Relaxed structures from a DFT study of these cases:
- tetrakis(dimethylamido)hafnium adsorbed on bare RuO2(110)
- the reaction Hf(NMe2)4 → Hf(NMe2)3* + NMe2* (Hf(NMe2)4 = tetrakis(dimethylamido)hafnium) on bare RuO2(110)
- the reaction Hf(NMe2)4 → C8H23HfN4* + H* (by C-H scission; Hf(NMe2)4 = tetrakis(dimethylamido)hafnium) on bare RuO2(110)

They can include metastable forms and reference structures, such as a clean host or a free molecule. Learned potentials proposed many of the starting structures, and made any amorphous part.

A slab (C8H24HfN4O72Ru36, net moment 9.6 μB), relaxed in r2SCAN+rVV10 with the first 36 atoms held:
145
Lattice="11.253 0 0 -4.1649 10.4539 0 0 0 30" pbc="T T F"
O 0 0 6
O 8.683 1.742 6
O 6.114 3.484 6
O 3.544 5.227 6
O 0.975 6.969 6
O -1.594 8.711 6
O 2.367 0.725 7.229
Ru 4.341 0.871 7.229
Ru 9.968 0.871 7.229
O 6.316 1.017 7.229
O -0.202 2.468 7.229
Ru 1.772 2.613 7.229
Ru 7.398 2.613 7.229
O 3.746 2.759 7.229
O 8.481 4.21 7.229
Ru -0.797 4.356 7.229
Ru 4.829 4.356 7.229
O 1.177 4.501 7.229
O 5.911 5.952 7.229
Ru 2.26 6.098 7.229
Ru 7.886 6.098 7.229
O -1.392 6.244 7.229
O 3.342 7.694 7.229
Ru -0.31 7.84 7.229
Ru 5.316 7.84 7.229
O 7.29 7.986 7.229
O 0.773 9.436 7.229
Ru -2.879 9.582 7.229
Ru 2.747 9.582 7.229
O 4.721 9.728 7.229
O 0 0 8.457
O 8.683 1.742 8.457
O 6.114 3.484 8.457
O 3.544 5.227 8.457
O 0.975 6.969 8.457
O -1.594 8.711 8.457
O 4.324 0.864 9.119
O 1.771 2.595 9.117
O -0.795 4.337 9.111
O 7.881 6.083 9.105
O 5.31 7.827 9.1
O 2.725 9.581 9.104
Ru 0.502 3.46 10.347
Ru 9.154 5.226 10.339
Ru 6.614 6.947 10.339
Ru 4.02 8.708 10.305
Ru 5.598 0.006 10.355
O 1.969 0.14 10.401
O 6.699 1.587 10.371
Ru 3.052 1.736 10.379
Ru 8.674 1.732 10.413
O -0.6 1.876 10.395
O 4.13 3.329 10.366
Ru 6.104 3.472 10.409
O 8.079 3.623 10.398
O 1.567 5.067 10.367
Ru 3.537 5.215 10.409
O 5.516 5.362 10.389
O -1.006 6.811 10.36
Ru 0.967 6.955 10.412
O 2.941 7.106 10.387
O 7.679 8.55 10.362
Ru -1.6 8.699 10.398
O 0.373 8.848 10.4
O 5.102 10.301 10.35
Ru 7.078 10.442 10.393
O -0.797 4.36 11.542
O 5.314 7.838 11.53
O 4.348 0.891 11.637
O 1.786 2.626 11.647
O 7.892 6.096 11.614
O 2.749 9.59 11.558
O 6.068 3.432 12.328
O 3.509 5.173 12.329
O -1.615 8.652 12.306
O 7.032 10.413 12.302
O 8.643 1.697 12.353
O 0.956 6.902 12.352
Ru -0.814 4.334 13.387
Ru 5.276 7.813 13.372
Ru 2.732 9.561 13.409
O -0.24 2.455 13.51
O 8.496 4.2 13.547
O 5.885 5.957 13.503
O 0.773 9.402 13.504
Ru -2.954 9.493 13.483
O 2.344 0.681 13.593
Ru 4.349 0.828 13.606
Ru 9.941 0.86 13.607
Ru 1.729 2.594 13.608
Ru 4.813 4.34 13.629
Ru 7.864 6.073 13.605
O -1.4 6.21 13.616
O 3.33 7.692 13.569
Ru -0.304 7.805 13.583
O 7.218 7.946 13.567
O 4.709 9.688 13.649
O 6.297 0.974 13.693
Ru 7.381 2.606 13.65
O 1.14 4.462 13.706
Ru 2.256 6.069 13.676
O 3.716 2.714 13.752
O 8.658 1.763 14.757
O 6.148 3.568 14.764
O 3.607 5.296 14.784
O 1.011 6.95 14.769
O 0.109 0.044 14.852
O -1.6 8.829 14.854
N 7.784 6.04 15.497
N 4.268 0.557 15.741
Hf 2.009 0.145 15.774
N 1.511 2.394 15.792
H -0.286 3.519 15.895
H 5.747 6.259 15.916
H 0.36 8.884 15.918
H 1.861 9.831 15.935
H -0.54 1.769 15.995
H -1.497 5.601 15.997
H 6.7 7.76 15.983
H 4.643 2.621 16.069
H 3.232 3.612 16.071
H 8.639 4.221 16.053
C 6.715 6.685 16.217
C 0.799 9.817 16.248
C 0.129 2.572 16.278
C 8.739 5.293 16.273
H 1.72 4.402 16.419
H 5.963 1.566 16.497
C 4.872 1.663 16.503
C 2.258 3.451 16.497
H -1.891 7.928 17.249
H 8.598 5.45 17.344
H 6.83 6.566 17.295
H 0.8 9.841 17.343
H 0.134 2.664 17.37
H 4.528 1.632 17.545
H 2.358 3.205 17.562
N -2.296 9.933 17.698
C -2.089 8.561 18.115
H 1.518 1.384 18.525
H -2.969 8.165 18.644
C 1.626 0.342 18.836
H -1.234 8.476 18.802
H 0.708 0.06 19.372
H 2.455 0.298 19.558

A slab (C8H24HfN4O72Ru36, net moment 8.2 μB), relaxed in r2SCAN+rVV10 with the first 36 atoms held:
145
Lattice="11.253 0 0 -4.1649 10.4539 0 0 0 30" pbc="T T F"
O 0 0 6
O 8.683 1.742 6
O 6.114 3.484 6
O 3.544 5.227 6
O 0.975 6.969 6
O -1.594 8.711 6
O 2.367 0.725 7.229
Ru 4.341 0.871 7.229
Ru 9.968 0.871 7.229
O 6.316 1.017 7.229
O -0.202 2.468 7.229
Ru 1.772 2.613 7.229
Ru 7.398 2.613 7.229
O 3.746 2.759 7.229
O 8.481 4.21 7.229
Ru -0.797 4.356 7.229
Ru 4.829 4.356 7.229
O 1.177 4.501 7.229
O 5.911 5.952 7.229
Ru 2.26 6.098 7.229
Ru 7.886 6.098 7.229
O -1.392 6.244 7.229
O 3.342 7.694 7.229
Ru -0.31 7.84 7.229
Ru 5.316 7.84 7.229
O 7.29 7.986 7.229
O 0.773 9.436 7.229
Ru -2.879 9.582 7.229
Ru 2.747 9.582 7.229
O 4.721 9.728 7.229
O 0 0 8.457
O 8.683 1.742 8.457
O 6.114 3.484 8.457
O 3.544 5.227 8.457
O 0.975 6.969 8.457
O -1.594 8.711 8.457
O 4.352 0.881 9.099
O 1.779 2.628 9.095
O -0.804 4.377 9.109
O 7.889 6.117 9.119
O 5.333 7.849 9.12
O 2.768 9.585 9.108
Ru 5.636 0.005 10.314
Ru 3.043 1.765 10.327
Ru 0.506 3.484 10.324
Ru 0.005 0.012 10.402
O 1.979 0.16 10.354
O 6.716 1.606 10.393
Ru 8.692 1.756 10.412
O -0.589 1.9 10.351
O 4.143 3.348 10.381
Ru 6.12 3.497 10.409
O 8.091 3.645 10.37
O 1.579 5.089 10.391
Ru 3.555 5.239 10.41
Ru 9.158 5.251 10.354
O 5.528 5.384 10.363
O -0.994 6.836 10.401
Ru 0.986 6.98 10.412
Ru 6.608 6.976 10.376
O 2.962 7.124 10.369
O 7.688 8.572 10.401
Ru -1.587 8.724 10.398
Ru 4.061 8.707 10.359
O 0.39 8.865 10.355
O 5.121 10.317 10.402
O 4.335 0.874 11.543
O 1.768 2.611 11.558
O -0.793 4.341 11.551
O 7.869 6.092 11.644
O 5.32 7.822 11.639
O 2.738 9.576 11.56
O 0.03 0.067 12.315
O 8.714 1.814 12.35
O 6.139 3.542 12.33
O 3.591 5.276 12.331
O 1.029 7.016 12.348
O -1.549 8.768 12.309
Ru 4.372 0.912 13.392
Ru -0.77 4.377 13.4
Ru 2.766 9.611 13.414
O -1.348 6.257 13.469
Ru -2.812 9.68 13.513
O 4.728 9.766 13.468
O 2.414 0.789 13.638
Ru 9.967 0.905 13.595
O 6.322 1.025 13.557
Ru 1.789 2.662 13.601
O 3.756 2.773 13.561
Ru 4.846 4.38 13.646
O 1.184 4.519 13.589
Ru 7.942 6.123 13.615
Ru -0.282 7.853 13.59
Ru 5.324 7.891 13.612
O -0.175 2.489 13.689
Ru 7.401 2.646 13.663
O 8.522 4.252 13.679
Ru 2.288 6.115 13.662
O 3.375 7.74 13.672
O 7.324 8.034 13.675
O 0.781 9.487 13.653
O 5.952 6.006 13.762
O 8.639 1.758 14.76
O 6.061 3.425 14.779
O 3.524 5.172 14.776
O 1.016 6.974 14.752
O -1.717 8.609 14.833
O 7.047 10.315 14.853
H 1.878 2.751 15.219
H -1.261 5.095 15.737
N 5.354 8.21 15.731
H 3.52 9.293 15.703
N 8.223 6.29 15.752
H -0.957 6.832 15.924
Hf 7.712 8.614 15.915
H 4.964 10.316 15.872
H 6.469 5.124 16.03
H 5.102 6.134 16.104
C 4.542 9.357 16.144
C -1.647 6.039 16.18
H 7.951 4.298 16.411
C 7.44 5.266 16.47
H 3.698 7.106 16.455
C 4.791 7.085 16.502
H -0.315 9.672 16.455
H 0.553 1.404 16.556
N -2.245 10.373 16.797
C 1.523 1.117 16.945
H 4.376 9.324 17.225
H -1.615 5.867 17.259
C -0.925 10.012 17.295
H 2.134 1.865 17.451
H 7.325 5.538 17.523
H 5.108 7.165 17.548
H 3.724 0.398 17.798
H 6.387 10.153 17.777
N 7.521 8.376 17.971
H -1.021 9.175 17.99
C 6.777 9.478 18.545
H -2.564 6.764 18.641
C 8.062 7.562 19.029
H 5.913 9.127 19.13
H -3.849 10.091 19.215
H 7.267 7.099 19.636
H -2.577 8.161 19.723
